First-principles data

Calculations on BaRa$_2$Ga$_3$Si$_3$H$_3$ (R3, no. 146) (fixed BaRa$_2$Al$_3$Si$_3$H$_3$ cell) with DFT-PBEsol yield an elastic constant C$_{33}$ of 63.97 GPa, an elastic constant C$_{44}$ of 41.49 GPa, a polycrystalline Poisson's ratio ν (Hill average) of 0.182, a longitudinal acoustic velocity (polycrystalline average) of 4.083 km s⁻¹, an aggregate shear-wave velocity V$_S$ of 2.546 km s⁻¹ and a Debye temperature from elastic wave velocities of 301.6 K. With DFT-PBEsol, we obtain for TaW$_2$ (P6$_3$/mmc, no. 194) an elastic constant C$_{33}$ of 362.8 GPa, an elastic constant C$_{44}$ of 65.67 GPa, a polycrystalline Poisson's ratio ν (Hill average) of 0.363, a longitudinal acoustic velocity (polycrystalline average) of 4.609 km s⁻¹, an aggregate shear-wave velocity V$_S$ of 2.139 km s⁻¹ and a Debye temperature from elastic wave velocities of 278.6 K. With DFT-PBEsol, we obtain for rhombohedral KNbO3 (R3m) an elastic constant C$_{33}$ of 239.8 GPa, an elastic constant C$_{44}$ of 36.18 GPa, a polycrystalline Poisson's ratio ν (Hill average) of 0.341, a longitudinal acoustic velocity (polycrystalline average) of 6.534 km s⁻¹, an aggregate shear-wave velocity V$_S$ of 3.212 km s⁻¹ and a Debye temperature from elastic wave velocities of 458.8 K. Calculations on HfMo3N2 (P4mm) with DFT-PBEsol yield an elastic constant C$_{33}$ of 519.0 GPa, an elastic constant C$_{44}$ of 120.2 GPa, a polycrystalline Poisson's ratio ν (Hill average) of 0.286, a longitudinal acoustic velocity (polycrystalline average) of 6.648 km s⁻¹, an aggregate shear-wave velocity V$_S$ of 3.641 km s⁻¹ and a Debye temperature from elastic wave velocities of 523.9 K. Calculations on MgAl$_2$S$_4$ (R-3m, no. 166) with DFT (LDA) yield an elastic constant C$_{33}$ of 59.67 GPa, an elastic constant C$_{44}$ of 15.03 GPa and a polycrystalline Poisson's ratio ν (Hill average) of 0.282. With DFT-PBEsol, we obtain for Cs$_2$GeBr$_4$ (I4/mmm, no. 139) an elastic constant C$_{33}$ of 33.27 GPa, an elastic constant C$_{44}$ of 3.70 GPa, a polycrystalline Poisson's ratio ν (Hill average) of 0.312, a longitudinal acoustic velocity (polycrystalline average) of 2.614 km s⁻¹, an aggregate shear-wave velocity V$_S$ of 1.366 km s⁻¹ and a Debye temperature from elastic wave velocities of 135.4 K. Calculations on Zr$_3$NbIn$_2$C$_2$ (P3m1, no. 156) with DFT (r2SCAN) yield an elastic constant C$_{33}$ of 234.7 GPa, an elastic constant C$_{44}$ of 89.72 GPa, a polycrystalline Poisson's ratio ν (Hill average) of 0.232, a longitudinal acoustic velocity (polycrystalline average) of 5.832 km s⁻¹, an aggregate shear-wave velocity V$_S$ of 3.443 km s⁻¹ and a Debye temperature from elastic wave velocities of 435.9 K. Calculations on Ta$_3$W$_2$CN$_4$ (P3m1, no. 156) with DFT-PBEsol yield an elastic constant C$_{33}$ of 821.4 GPa, an elastic constant C$_{44}$ of 218.2 GPa, a polycrystalline Poisson's ratio ν (Hill average) of 0.238, a longitudinal acoustic velocity (polycrystalline average) of 6.683 km s⁻¹, an aggregate shear-wave velocity V$_S$ of 3.916 km s⁻¹ and a Debye temperature from elastic wave velocities of 591.0 K. Calculations on ZrS$_2$O$_6$ (P-3m1, no. 164) (fixed ZrSe$_2$O$_6$ cell) with rev-vdW-DF2 yield an elastic constant C$_{33}$ of 8.55 GPa, an elastic constant C$_{44}$ of 9.29 GPa and a polycrystalline Poisson's ratio ν (Hill average) of 0.156. Calculations on Sr6SnSiO2 (P4/mmm) (on the lattice of Ca6SnSiO2) with DFT (r2SCAN) yield an elastic constant C$_{33}$ of 218.9 GPa, an elastic constant C$_{44}$ of 53.91 GPa, a polycrystalline Poisson's ratio ν (Hill average) of 0.260, a longitudinal acoustic velocity (polycrystalline average) of 6.029 km s⁻¹, an aggregate shear-wave velocity V$_S$ of 3.432 km s⁻¹ and a Debye temperature from elastic wave velocities of 407.4 K. Calculations on La$_6$MoO$_{12}$ (R-3, no. 148) with DFT-PBEsol yield an elastic constant C$_{33}$ of 214.2 GPa, an elastic constant C$_{44}$ of 53.95 GPa, a polycrystalline Poisson's ratio ν (Hill average) of 0.321, a longitudinal acoustic velocity (polycrystalline average) of 5.699 km s⁻¹, an aggregate shear-wave velocity V$_S$ of 2.928 km s⁻¹ and a Debye temperature from elastic wave velocities of 390.7 K. Calculations on Pt$_2$Ni$_3$In$_4$ (P3m1, no. 156) with DFT-PBEsol yield an elastic constant C$_{33}$ of 230.5 GPa, an elastic constant C$_{44}$ of 45.51 GPa, a polycrystalline Poisson's ratio ν (Hill average) of 0.362, a longitudinal acoustic velocity (polycrystalline average) of 4.052 km s⁻¹, an aggregate shear-wave velocity V$_S$ of 1.887 km s⁻¹ and a Debye temperature from elastic wave velocities of 244.8 K.